Ga1 In3 P2 Sb2 [#160]; GGA-PBEsol; density of states within about 0.2 eV of the Fermi level 0.038 states/eV per atom; shear modulus (Hill average) 26.90 GPa; Young's modulus (Hill average) 69.35 GPa; elastic constant C11 94.95 GPa; elastic constant C12 36.99 GPa; elastic constant C13 30.67 GPa
C1 Hf3 N1 [#160]; GGA-PBEsol (remark: doubtful: the average over energy may be far from the value at the Fermi level itself, and can even change the other way); density of states within about 0.2 eV of the Fermi level 0.624 states/eV per atom
NaAgF6 [R-3]; GGA-PBEsol (remark: doubtful); hole mass (harmonic mean over directions) 4.003 m_e
Hf1 O8 Si1 Sn2 [#65], lattice parameters set to Sn2GeSiO8 values; HSE; calculated band gap 4.93 eV
SiTe2 [I-42d], +1.6% uniaxial strain along [001], other dimensions held; WC; calculated band gap 1.07 eV
Ga3AlPAs3 [R3m], -1.2% biaxial strain in the (11-20) plane; HSE; strain normal to the (11-20) plane 0.677 %
Li2CdSnBr6 [R3], +1.5% biaxial strain in the (10-10) plane, other dimensions held; rev-vdW-DF2; energy relative to the unstrained cell 2.042 meV/atom; mean in-plane stress, positive in tension 0.762 GPa
C3 Mo1 Ta2 V3 [#156]; GGA-PBEsol; volume 11.9 Å³/atom
Co1 Si1 Y1 [#129]; r²SCAN; energy of formation -0.73 eV/atom
Sc2InAlN4 [Pm], -2% uniaxial strain along [010]; mBJ; calculated smallest direct gap 3.033 eV
Ga3 Ir2 Pd1 [#123], [100], [001] shear strain component = +4.5%; GGA-PBEsol; lowest optical phonon at the zone centre (negative if imaginary) 48.26 cm⁻¹
BaSrBiInS5 [Cmc21]; SG4; energy of formation -1.22 eV/atom